## OH-terminated α-quartz SiO$_2$(0001) (geminal silanols, 9.7 OH/nm²), etch step (*O)2SiCl2 + HCl(g) → (*O)SiCl3 + *OH (HCl breaking the Si-O back bond), cell area 1.44 nm²
HSE06-D3(BJ)//r2SCAN+rVV10 results
remark: not checked against measurements
reactant adsorption energy (negative if bound): -0.27 eV
energy of reaction (infinitely separated reactants to product): 0.90 eV
reaction energy from separated reactants to product at the most favorable site found: 0.22 eV

## bare Si(111)-(2×2) surface with adatoms, reaction Al(CH3)3(g) → Al(CH3)2* + CH3* (dissociative adsorption; Al(CH3)2 goes to the Si rest atom and CH3 to the Si adatom) at an adatom and the nearest rest atom (bare Si and bare Si), 1.54 nm² supercell
rev-vdW-DF2//r2SCAN+rVV10 results
remark: not checked against measurements
adsorption energy before reaction (negative if bound): -1.07 eV
E$_{rxn}$ (product vs. separated reactants): -2.10 eV

## GaN(000-1) with adsorbed H, reaction NH2(g) + H* → NH3(g) (abstraction by a radical) at a surface N atom, H on 3 of every 4 surface atoms, 1.05 nm² slab cell
rev-vdW-DF2//r2SCAN+rVV10 results
remark: not checked against measurements
adsorption energy before reaction (negative if bound): -0.44 eV
energy of reaction between isolated reactants and isolated products: -0.22 eV
E$_{rxn}$ with the gaseous product still adsorbed, relative to the separated reactants: -0.65 eV
energy needed to release the adsorbed product into the gas phase: 0.44 eV

## m-HfO$_2$(-111) surface with mixed hydroxylation, 2.3 bridging and 2.3 terminal OH per nm², reaction O-Si(OEt)3* + H2O → O-Si(OH)(OEt)2* + EtOH (co-reactant's ligand exchange; following O-H* + Si(OEt)4 → O-Si(OEt)3* + EtOH; the grafted Si is bonded to two O of the surface), 1.31 nm² supercell
rev-vdW-DF2//r2SCAN+rVV10 results
remark: not checked against measurements
adsorption energy before reaction (negative if bound): -1.21 eV
reaction energy from separated reactants to separated products, best site found: 0.08 eV

## (2×1) phase of H-covered Ge(001), reaction SnCl2(g) + H* → SnHCl2* (insertion in a surface bond) at a surface Ge atom, 2.56 nm² supercell
r2SCAN+rVV10 results
remark: not checked against measurements
adsorption energy before reaction (negative if bound): -0.77 eV
E$_{rxn}$ (product vs. separated reactants): -0.70 eV

## F-terminated Si$_{0.5}$Ge$_{0.5}$(100)-(2×1) with one F per dimer atom, etch step (*Ge)(*Si)(*SiF)GeF + HF(g) → (*Ge)(*SiF)GeF2 + *SiH (HF breaking the Ge-Si back bond), reacting Ge with initial Ge–F 1.75 Å, Ge–Si 2.40 and 2.47 Å and Ge–Ge 2.44 Å, 2.40 Å bond cleaved, 1.22 nm² supercell
rev-vdW-DF2//r2SCAN+rVV10 results
remark: not checked against measurements; one random arrangement of the alloy
reactant adsorption energy (negative if bound): -0.52 eV
energy of reaction (infinitely separated reactants to product): 0.03 eV

## pristine AlN(10-10), etch step CF3I(g) → CF2 (on 1 Al) + F (on 1 Al) + I (on 1 Al), where the CF2 is held only through its F, with no bond from its C to the surface (CF3I breaking its C-I bond), cell area 0.93 nm²
rev-vdW-DF2//r2SCAN+rVV10 results
remark: not checked against measurements
reactant adsorption energy (negative if bound): -1.11 eV

## clean GaAs(110) surface, reaction Si2H6(g) → SiH3* + SiH3* (dissociative adsorption; SiH3 goes to the Ga atom and SiH3 to the As atom) at two bonded surface atoms (bare Ga and bare As), 1.35 nm² supercell
ωB97M-V//r2SCAN+rVV10 results
remark: not checked against measurements
adsorption energy before reaction (negative if bound): -0.50 eV
E$_{rxn}$ (product vs. separated reactants): -1.14 eV

## β-phase Si$_3$N$_4$(0001) at coverages of 6.0 NH$_2$ nm⁻² and 6.0 NH nm⁻², reaction N-H* + Ti(OEt)4 → N-Ti(OEt)3* + EtOH (first ligand exchange), cell area 1.50 nm²
HSE06-D3(BJ)//r2SCAN+rVV10 with a ωB97M-V cluster correction results
remark: not checked against measurements
reactant adsorption energy (negative if bound): -1.16 eV
E(separated products) − E(separated reactants): -0.08 eV
net energy change for adsorption plus surface reaction, starting from separated reactants and excluding product desorption: -0.66 eV
energy change on desorption of the product molecule (adsorbed → gas): 0.58 eV

## (100)-oriented HfF$_4$ surface, ligand transfer F* + SiCl3(CH3) → Cl* + SiFCl2(CH3), which hands Cl to a top Hf atom (originally bonded to 6 F), 1.52 nm² supercell
ωB97M-V//r2SCAN+rVV10 results
remark: not checked against measurements
adsorption energy before reaction (negative if bound): -0.79 eV
E$_{rxn}$, isolated reactants to isolated products: -0.28 eV
energy change from the separated reactants to the products as adsorbed, desorption not included: -0.88 eV
energy of the desorbed gaseous product relative to its adsorbed state: 0.60 eV

## hydroxylated α-Al$_2$O$_3$(0001) with 15.3 bridging OH/nm², reaction O-H* + NiCp2 → O-Ni(C5H5)* + CpH (first ligand exchange), 1.37 nm² supercell
rev-vdW-DF2//r2SCAN+rVV10 results
remark: not checked against measurements
adsorption energy before reaction (negative if bound): -0.64 eV
energy of reaction between isolated reactants and isolated products: 1.39 eV
reaction energy from separated reactants to separated products, best site found: 0.47 eV
E$_{rxn}$ with the gaseous product still adsorbed, relative to the separated reactants: 0.75 eV
energy needed to release the adsorbed product into the gas phase: 0.64 eV